- Ti5Te8 in No. 12: r2SCAN+rVV10 ⟨V_Bader⟩(Ti) 11.4 Å3, ⟨V_Bader⟩(Te) 34.7 Å3
- V5Si4 in No. 92: DFT-r2SCAN ⟨V_Bader⟩(V) 10.4 Å3, ⟨V_Bader⟩(Si) 16.6 Å3